Computed values

## gaseous [(LiH)2]⁺, doublet, cation of: lithium hydride dimer
ωB97X-D3(BJ) results
Hirshfeld charge on each Li atom: 0.66 e
lowest net atomic charge on H from Hirshfeld population analysis: -0.17 e
most positive H net atomic charge by Hirshfeld partitioning: -0.16 e
Hirshfeld spin on each Li: 0.14
lowest Hirshfeld spin population on a single H atom: 0.36
maximum Hirshfeld net spin (α − β) at any one hydrogen centre: 0.37